{"compound": "monolayer of GaS atop a polar Ga2Te3 monolayer isostructural with α-In2Se3", "system": "GaS (2×2) rotated 30° on the four-coordinate face of the polar monolayer (√3×√3), the latter strained to match and polarized toward the interface", "method": "rev-vdW-DF2", "remark": "not checked against measurements", "step in the planar-averaged electrostatic potential, upper vacuum minus lower [V]": 0.686}